formula; symmetry; theory; result
Fm-3m TaN(100) on P63/mmc Dy(0001); -; r2SCAN+rVV10; "work of interfacial separation 2.95 J/m2; shortest interatomic distance across the interface 2.28 Å; contact potential Vc -0.220 eV"
Pm-3m TmTl(110) on Im-3m W(110); -; r2SCAN+rVV10; "work of interfacial separation 3.40 J/m2; shortest interatomic distance across the interface 2.91 Å; contact potential Vc -1.06 eV"
Sc4Ga2O; #139; r2SCAN meta-GGA; "crystal density 4.31 g/cm³; energy relative to competing phases 41 meV per atom; cohesive energy (E_coh) 4.86 eV/atom; electronic DOS g(EF) 0.21 per eV per atom"
tetragonal K2PtCl4 (100)/trigonal Ge2As2Te5 (0001); -; r2SCAN+rVV10; "work of interfacial separation 0.177 J/m2; shortest interatomic distance across the interface 3.44 Å; interfacial dipole shift -0.789 eV"